InAs (F-43m), uniaxial tension along [100] superimposed on a constant hydrostatic pressure of 4 GPa, other stress components relaxed, stress and strain relative to the hydrostatic state; DFT-r2SCAN; d(In–As) of the most stretched bond at tensile strain ε = 0% 2.593 Å; d(In–As) of the most stretched bond at tensile strain ε = 1% 2.595 Å; d(In–As) of the most stretched bond at tensile strain ε = 2.5% 2.598 Å; d(In–As) of the most stretched bond at tensile strain ε = 5% 2.605 Å; d(In–As) of the most stretched bond at tensile strain ε = 7.5% 2.614 Å; d(In–As) of the most stretched bond at tensile strain ε = 10% 2.624 Å